Computed values

Ga4Se3S in Cm, sheet, 1 layer / GLLB-SC / effective mass of electrons: 0.28 m₀
Cs2 Pt3 S2 Se2 in Fmm2 / GGA-PBE (remark: doubtful) / effective mass of electrons: 1.00 m₀